Computed values

gallium aluminum sulfide (GaAlS3) in R-3; r²SCAN (remark: doubtful); mean electron mass 0.16 m_e
ordered Ga0.4Al0.6Sb in Cm, -1.5% isotropic strain within the (001) plane; PBEsol+D3; mean electron mass 0.05 m_e
tin strontium titanium oxide (SnSrTi2O6) in Fm-3m; LDA; mean electron mass 0.56 m_e
HfSi2O6 in C2, -0.8% isotropic strain within the (001) plane; PBE; mean electron mass 0.55 m_e
indium gallium aluminum phosphide (In3Ga2Al3P8) in Cm, +0.75% isotropic strain within the (001) plane; r²SCAN (remark: doubtful); mean electron mass 0.43 m_e
silver gold bromide (AgAuBr2) in P3m1, in the AgAuI2 lattice; PBE+D3(BJ); mean electron mass 0.34 m_e
indium gallium nitride (InGa5N6) in P3m1; TPSS; mean electron mass 0.11 m_e
ordered Si0.5Ge2.5N4 in I-4, +0.75% isotropic strain within the (001) plane; PBEsol; mean electron mass 0.24 m_e
cesium strontium vanadium oxide (Cs2SrV4O12) in P4/mmm, uniaxial strain ∥ [001]: +3%; PBEsol; mean electron mass 2.24 m_e
zinc blende Si0.5Sn0.5; PBE (remark: doubtful); mean electron mass 0.02 m_e
barium strontium zirconium oxide (Ba2SrZr3O9) in Pmm2; r²SCAN; mean electron mass 0.53 m_e
Ge2BiSbS5 in Cm; mBJ (remark: doubtful); mean electron mass 0.19 m_e
hafnium tin oxide (Hf2SnO6) in P-3m1; r²SCAN; mean electron mass 0.63 m_e
scandium aluminum oxide (ScAlO3) in R32, uniaxial strain ∥ [0001]: -1.2%; optB88-vdW (remark: doubtful); mean electron mass 1.90 m_e
ScTaO4 in Cmc21; PBEsol (remark: doubtful); mean electron mass 2.10 m_e
Zn2As3I in C2/c, on the lattice of Hg2As3I; PBE; mean electron mass 0.26 m_e
BaCa2PAs in P4mm; PBEsol; mean electron mass 0.32 m_e
Pb2AsNbO6 in Amm2; PBE; mean electron mass 0.54 m_e
ordered Sn0.5Ge0.5O2 in P-421m; PBE; mean electron mass 0.17 m_e
RbCs4I3Br2 in P4/mmm; PBE; mean electron mass 0.31 m_e
Mg3Zn2CdS3Se3 in P31m, uniaxial strain ∥ [0001]: -1.2%; PBEsol; mean electron mass 0.15 m_e
HfSn2SiO8 in Pmmm, under biaxial strain of +2% in the (001) plane, other dimensions fixed; r²SCAN; mean electron mass 0.28 m_e
ZnBi2SiO6 in R3; PBEsol; mean electron mass 0.58 m_e
CdZnGa4O8 in F-43m, -1.2% uniaxial strain along [110]; PBE; mean electron mass 0.22 m_e
Mg4SnSiO8 in P3m1, uniaxial strain ∥ [0001]: +1%; PBEsol; mean electron mass 0.41 m_e
B1 NaI, uniaxial ε_[111] = -4.5%, ε_⊥ = 0; PBE+D3; mean electron mass 0.27 m_e
SnMoO5 in P21/m, +0.8% biaxial strain in the (001) plane; rev-vdW-DF2 (remark: doubtful: the k-points may have missed a band edge, or a crossing of bands); mean electron mass 3.18 m_e
ordered In0.5Al0.5N in P3m1, uniaxial strain ∥ [0001]: -3%; PBEsol; mean electron mass 0.15 m_e
hafnium zirconium titanium oxide (HfZr2TiO8) in I-42m, uniaxial ε_[001] = +1.6%, ε_⊥ = 0; PBE (remark: doubtful); mean electron mass 3.00 m_e
defect chalcopyrite HgGa2Se4 in I-4; LDA; mean electron mass 0.10 m_e
NaHHf2O5 in Cm; r2SCAN+D3(BJ); mean electron mass 0.64 m_e
PbGe4Se3Te2 in R3m, +2.4% isotropic strain within the (0001) plane; PBEsol (remark: doubtful); mean electron mass 0.17 m_e